First-principles data

- InAlPAs (R3m): GW (G₀W₀@PBE) calculated band gap 1.49 eV
- GeSiO4 (P-3m1), at 2 GPa: HSE06@PBE calculated band gap 5.79 eV
- Cd3F2Br2Cl2 (Fmmm), -1% uniaxial strain along [010]: GGA-PBEsol unit-cell parameter a 8.471 Å, unit cell dimension b 10.46 Å, c lattice constant 11.34 Å, D_calc 4.005 g cm⁻³, average distance from each atom to its closest neighbor 2.367 Å, minimum distance from F to its nearest neighbors 2.118 Å
- L10 NiZn (P4/mmm), +1% uniaxial strain along [110], other dimensions held: WC near-Fermi-level density of states (DOS, window half-width ≈ 0.2 eV) 0.301 states/eV per atom, energy relative to the unstrained structure 0.804 meV atom⁻¹, applied uniaxial stress (σ > 0 for tension) 2.478 GPa
- Nb2MnCoSb2 (R3m), -1.5% uniaxial strain along [11-20]: SevenNet-0 (machine-learned potential) energy relative to the unstrained structure 0.960 meV atom⁻¹, applied uniaxial stress (σ > 0 for tension) -1.115 GPa
- SnNiPF (P4/mmm), at 12 GPa: GGA-PBE ΔV/V_0 -13.31 %
- Ru4Pt2NiAl7 (P4mm), at 6 GPa: SCAN calculated band gap 0.00 eV
- ReSeTe (P-6m2), on the lattice of WSeTe: GGA-PBE net magnetic moment μ 0.08 μ_B/atom
- wurtzite CdS (P63mc): HSE06 hybrid DFT calculated smallest valence-to-conduction band gap at the same k-point 1.958 eV [experiment: band gap = 2.42 eV (hexagonal)]
- ordered In0.5Al1.5O3 (Cm): GGA-PBEsol mean bond length between the In site and its 5 nearest neighbours 2.086 Å
- ZrSiO4 (Ima2), at 3 GPa: HSE06 hybrid DFT calculated smallest valence-to-conduction band gap at the same k-point 5.992 eV
- AgCoRhF6 (P42nm): PBE+U volume 13.8 A^3/atom